Computed values

Calculations on the reaction O-Hf(NEtMe)3* → O-Hf(NEtMe)(NMeCHMe)* + HNEtMe (hydrogen transfer between ligands; following O-H* + Hf(NEtMe)4 → O-Hf(NEtMe)3* + HNEtMe; the grafted Hf is bonded to one O and one OH of the surface) on α-cristobalite SiO2(101) with 4.9 single silanols per nm² (1.63 nm² cell) with rev-vdW-DF2//r2SCAN+rVV10 (remark: not checked against measurements; other bonds change too) yield a reaction energy (to the separated products) of 1.76 eV, a reaction energy (to the adsorbed products, before desorption) of 0.61 eV and a desorption energy of the gaseous product of 1.16 eV.
Calculations on gaseous POCl (name: chlorooxophosphorus) with B2GP-PLYP-D3(BJ)//ωB97X-D3(BJ) (remark: not checked against measurements) yield a vertical ionization energy of 11.36 eV, an adiabatic ionization energy of 10.97 eV, a vertical electron affinity of 0.98 eV, an adiabatic electron affinity of 1.34 eV and an anion vertical detachment energy of 1.59 eV.
Calculations on the reaction 7 CoSi(s) + Co(iPr-dad)2(g) → 4 Co2Si(s) + Si3N4(s) + 8 C(s) + 8 CH4(g) (iPr-dad: 1,4-diisopropyl-1,4-diazabutadiene) with r2SCAN+rVV10//rev-vdW-DF2 (remark: this method missed its lab check, putting depositions too far uphill) yield an electronic reaction energy of -11.01 eV, a reaction free energy with each gas at 1 bar (200 °C) of -15.74 eV, a reaction free energy with each gas at 1 bar (300 °C) of -16.58 eV and a reaction free energy with each gas at 1 bar (400 °C) of -17.40 eV.
With LAK on r2SCAN geometries, we obtain for an In atom (neighbours O at 2.08, 2.15, 2.18, 2.22, 2.31 and 2.37 Å; nearest metal Zn at 3.01 Å; 2.67 Å from the defect) at interstitial H (charge 0; as H on metal; nearest metals Zn at 1.7 Å, In at 2.7 Å, In at 2.9 Å, Zn at 2.9 Å and In at 3.5 Å) in amorphous 5:1:3 indium-gallium-zinc oxide (remark: a learned potential made the glass; the structure isn't a minimum in HSE06; this form is never the stable one in HSE06) a net s spin on the atom (in its PAW sphere) of -0.003 electrons, a net p spin on the atom (in its PAW sphere) of -0.004 electrons and a net d spin on the atom (in its PAW sphere) of 0.000 electrons.
Calculations on tetrakis(dimethylamido)titanium adsorbed on a full inhibitor layer of aniline (bound by aniline → C6H6N* + ½ H2; 1.9 per nm²) on bare Ru(0001) slab (surface cell area 1.57 nm²) with optB88-vdW//r2SCAN+rVV10 (remark: not checked against measurements) yield a molecular adsorption energy (negative if bound) of -1.10 eV.
Calculations on the gas-phase dissociation TiF(NH2) → Ti(NH2) + F with CCSD(T)//ωB97X-D3(BJ) (remark: not checked against measurements) yield a bond dissociation energy at 0 K of 6.64 eV.
With r2SCAN-D4//ωB97X-D3(BJ), we obtain for the reactant complex of the gas-phase ligand exchange Co(acac)2 + BH3 → CoH(acac) + BH2OC(CH3)(CHC(CH3)(O)) (quartet; acac: acetylacetonate) (remark: not checked against measurements) an enthalpy at 298 K relative to the separated reactants of -93.7 kJ/mol.
Calculations on the gas-phase dissociative electron attachment e⁻ + NbF5(NH3) → NbF4(NH3) + F⁻ with PBE0-D3(BJ)//ωB97X-D3(BJ) (remark: not checked against measurements) yield a thermochemical threshold energy at 0 K of 2.10 eV.
Calculations on a hydroxyl's O at interstitial H (charge +1) in underdense amorphous InGaZnO4 of density 4.75 g/cm³ with r2SCAN with half a core hole (remark: such values missed their lab check; a learned potential made the glass; some sites include a lasting rearrangement of the glass) yield an onset of the O K-edge absorption (where the cross-section reaches 0.25 Mb, with 1 eV broadening, calibrated to ZnO's measured peak, mean over the 6 sites where it's bonded to 1 In and 2 Zn) of 533.60 eV, a centroid of the O K-edge absorption (over 528 to 548 eV, with 1 eV broadening, calibrated to ZnO's measured peak, mean over 16 sites) of 539.89 eV, a centroid of the O K-edge absorption (over 528 to 548 eV, with 1 eV broadening, calibrated to ZnO's measured peak, lowest of 16 sites) of 539.36 eV, a centroid of the O K-edge absorption (over 528 to 548 eV, with 1 eV broadening, calibrated to ZnO's measured peak, highest of 16 sites) of 540.39 eV, a scatter (1σ) of the centroid of the O K-edge absorption (over 16 sites) of 0.31 eV and a centroid of the O K-edge absorption (over 528 to 548 eV, with 1 eV broadening, calibrated to ZnO's measured peak, mean over the 3 sites where it's bonded to 2 In) of 539.73 eV.
With r2SCAN-D4//ωB97X-D3(BJ), we obtain for the gas-phase dissociation TiCl4(SMe2) → TiCl3(SMe2) + Cl (remark: not checked against measurements) a bond dissociation energy at 0 K of 3.60 eV.
Calculations on the H interstitial near the SiO2/4H-SiC(1-100) interface (2.9 Å into the 4H-SiC from interface 1, bonded to 1 C + 1 Si at charge +1, bonded to 3 Si at charge -1) with HSE06 (remark: one site in one model; a metastable level; this method missed its lab check; includes rebonding) yield a vertical level above valence band of 4H-SiC (charge +1 to 0) of 3.15 eV, a relaxation energy after the vertical transition (charge +1 to 0) of 0.67 eV, a vertical level above valence band of 4H-SiC (charge 0 to +1) of 1.47 eV, a relaxation energy after the vertical transition (charge 0 to +1) of 1.00 eV and a mass-weighted displacement ΔQ between the charge states (+1/0) of 2.2 amu^½ Å.
With r2SCAN+rVV10, we obtain for imidazole adsorbed on amorphous HfO2 with 6.7 OH per nm² (associative (non-dissociative) adsorption at 0.84 nm⁻²) (remark: one small patch, and a learned potential made the glass) a net Bader charge on the adsorbate of 0.05 e and a vacuum level shift on adsorption of -0.32 eV.